Calculated properties

Within r²SCAN+SOC, the ZnCuY (10-10) surface in P-62m (6.1 Å film) is found to have a work function of 3.02 eV.
Within r²SCAN, the Heusler GaNi2Zr (110) surface in Fm-3m (4.3 Å film) is found to have a work function of 3.79 eV.
Within GGA-PBEsol, the MoNb2ZrN4 (11-20) surface in P3m1 (4.5 Å film) is found to have a work function of 3.91 eV.
Within GGA-PBEsol, a (10-10)-oriented slab of Al3PdY3Si2 (about 12 Å thick (on the ordered crystal's own axes), with La for the outermost Y) is found to have a work function of 2.34 eV.